Simulation summary

Task: estimate the HSE06+D3 result for As2SSe2 (space group R-3m) (+1.2% uniaxial strain along [11-20]).
Answer: calculated smallest direct gap 0.909 eV, E(ε) − E(0) 1.087 meV/atom and σ (uniaxial, tension positive) 1.365 GPa

Q: What does DFT-PBEsol give for ordered Sn0.5Ge0.5Si2N4 (space group Pm) (+1% uniaxial strain along [100], other dimensions held)?
A: The calculated smallest direct gap is 2.752 eV.

Q: What does DFT (r2SCAN) give for RhGeS (space group P2_1/c) (on the lattice of RhSnS) (remark: doubtful: the gap is so narrow that the bands may be crossed or inverted)?
A: The calculated smallest direct gap is 0.326 eV.

Q: What does PBEsol0 give for In2Al5Sb6As (space group R3m) (-1.5% biaxial strain in the (0001) plane)?
A: The calculated smallest direct gap is 1.317 eV.